{"formula": "cubic diamond (C)", "case": "As-Mg pair (As_C–Mg_C), charge 0, spin 1/2, about C3v symmetry, nucleus: C with 4 C at 1.53 to 1.54 Å, 6.1 Å from the atom with the most spin, mean of 3 alike", "xc": "PBEsol on HSE06 geometries", "isotropic ¹³C hyperfine coupling a [MHz]": 7.91, "axial ¹³C hyperfine coupling b (A∥ = a + 2b) [MHz]": 0.78, "net spin on the atom (in its Voronoi cell) [electrons]": 0.006}
{"formula": "3C-SiC", "case": "B-P pair (B_C–P_Si), 3C polytype, charge +1, spin 1/2, about Cs symmetry, nucleus: C with 4 Si at 1.88 to 1.91 Å, 3.07 Å from the atom with the most spin, mean of 2 alike", "xc": "DD-PBE0 on HSE06 geometries", "remark": "probably depends on the cell's size", "isotropic ¹³C hyperfine coupling a [MHz]": 14.1, "axial ¹³C hyperfine coupling b (A∥ = a + 2b) [MHz]": 8.89, "net spin on the atom (in its Voronoi cell) [electrons]": 0.082}